Simulation summary

Within r²SCAN, BaHfS<sub>3</sub> (R-3c) (remark: doubtful) is found to have a hole conductivity effective mass (directional harmonic mean) of 0.371 m0.
Cs<sub>2</sub>KNa<sub>3</sub>I<sub>6</sub> (Cm) was studied in GGA-PBEsol, where its hole conductivity effective mass (directional harmonic mean) equals 0.978 m0 and its excess enthalpy over a mechanical mixture of P-3m1 CsK<sub>2</sub>I<sub>3</sub> and P-3m1 CsNa<sub>2</sub>I<sub>3</sub> equals 5.074 meV atom⁻¹.
Within DFT-LDA, Ga2SeS (R3m) is found to have a hole conductivity effective mass (directional harmonic mean) of 0.272 m0.
Within r²SCAN+D3(BJ)+SOC, Ga<sub>2</sub>BAs<sub>2</sub>Sb (Imm2) is found to have a hole conductivity effective mass (directional harmonic mean) of 0.132 m0.
Within GGA-PBEsol, Zn<sub>7</sub>HgSe<sub>2</sub>Te<sub>4</sub>S<sub>2</sub> (P1) is found to have a hole conductivity effective mass (directional harmonic mean) of 0.200 m0 and an excess enthalpy over a mechanical mixture of Cm Zn<sub>4</sub>SeTe<sub>2</sub>S and Cm Hg<sub>4</sub>SeTe<sub>2</sub>S of 1.262 meV atom⁻¹.
Within r²SCAN, Cd<sub>2</sub>Si<sub>2</sub>SbPAs<sub>2</sub> (C2) is found to have a hole conductivity effective mass (directional harmonic mean) of 0.158 m0, an isotropic shear modulus μ (Hill approximation) of 33.46 GPa, an E<sub>VRH</sub> of 85.99 GPa, an excess enthalpy over a mechanical mixture of I212121 CdSiPAs and I212121 CdSiSbAs of 3.199 meV atom⁻¹, a ν (Hill average) of 0.285 and a polycrystalline longitudinal elastic wave velocity v<sub>l</sub> of 4.762 km/s.
Within DFT-LDA, ScSiTe<sub>3</sub> (P-31m) is found to have a hole conductivity effective mass (directional harmonic mean) of 0.282 m0.
PbGe2Br6 (C2/m) was studied in HISS (remark: doubtful), where its hole conductivity effective mass (directional harmonic mean) equals 1.030 m0.
Rb<sub>2</sub>PoCl<sub>6</sub> (I4/m) was studied in DFT-LDA (remark: doubtful), where its hole conductivity effective mass (directional harmonic mean) equals 2.646 m0.
Li4Mg2Sn2SeS7 (P1) was studied in r²SCAN, where its hole conductivity effective mass (directional harmonic mean) equals 0.914 m0 and its excess enthalpy over a mechanical mixture of Pc Li<sub>2</sub>MgSnS<sub>4</sub> and Pc Li<sub>2</sub>MgSnSe<sub>4</sub> equals 0.643 meV atom⁻¹.
HfRe2S3Se2Te (Cm) was studied in vdW-DF2, where its hole conductivity effective mass (directional harmonic mean) equals 1.575 m0.
Al2CO (I-42d) was studied in r²SCAN, where its hole conductivity effective mass (directional harmonic mean) equals 1.310 m0.